DFT results

According to G0W0 from r2SCAN, cubic NaSn2S4 (space group No. 227) has a G0W0 band narrowing at the Fermi level (r2SCAN starting point) of -9 %, an occupied quasiparticle bandwidth from one-shot GW on r2SCAN of 1.18 eV and a G_0W_0(r²SCAN) QP spectral weight Z at the Fermi energy of 0.63.